Calculated properties

r2SCAN + SOC predicts that rhombohedral Ca₃LaRhO₆ [R3̄c, no. 167] has a spin-orbit-induced spin splitting in the valence band of 0.00 meV, a linear spin-splitting coefficient for holes of 0.00 eV Å, a spin-splitting energy ΔE (CB) of 0.00 meV and a spin-splitting coefficient α for conduction electrons of 0.00 eV Å.